Formula & Space group & Theory & Theoretical band gap [eV] \\
\hline
BaMnS$_{3}$ (barium manganese sulfide) & Pnma & DFT-HSE06 & 1.05 \\
Ca5 S4 Se1 & C2/m & DFT-HSE06 & 3.23 \\